First-principles data

cubic Nb-Mn-Ru-Al compound NbMnRuAl (F-43m) was studied in PBEsol, where its V/N equals 14 A^3/atom.